YScSe2 in Fd-3m by r2SCAN => net magnetic moment μ 0.00 μB/atom
cubic BaPbTiNbO6 in F-43m by r2SCAN => net magnetic moment μ 0.00 μB/atom
tetragonal SrAuIn6 in P4/mmm by r2SCAN => net magnetic moment μ 0.00 μB/atom
monoclinic TiTe3 in P2_1/m by r2SCAN+rVV10 => net magnetic moment μ 0.00 μB/atom